DFT results

* hydroxylated α-cristobalite SiO2(101) (single silanols, 4.9 OH/nm²), band of the bend of OH bonded to Si (mixed with the motion of the slab's own bonds; the higher in wavenumber of 2 such; one mode per cell) at the reacting site before the step O-H* + SiH3(NiPr2) → O-SiH3* + HNiPr2, 1.6 nm² per periodic cell: PBEsol (remark: not checked against measurements; rough, from few k-points) IR intensity per cell summed over both in-plane directions 100 km/mol
* otherwise H-terminated Si(110), band of the bend of SiH bonded to two Cl and Si (the higher in wavenumber of 2 such; one mode per cell) at the reacting site after the step SiHCl3(g) → SiHCl2* + Cl* (at two bonded surface atoms (bare Si and bare Si)), 1.3 nm² per periodic cell: PBEsol (remark: not checked against measurements; the product may have lower forms; rough, from few k-points) IR intensity per cell summed over both in-plane directions 82 km/mol
* β-Si3N4(0001) with NH2 and NH coverages of 6.0 and 6.0 nm⁻², band of the N-H stretch of weakly hydrogen-bonded NH bonded to two Si (one mode per cell) at the reacting site before the step N-HfCl3* + NH3 → N-HfCl2(NH2)* + HCl (earlier: HfCl4 binds at N-H and loses Cl as HCl), 1.5 nm² per periodic cell: PBEsol (remark: not checked against measurements) IR band intensity per simulation cell (electric field along the surface normal) 13 km/mol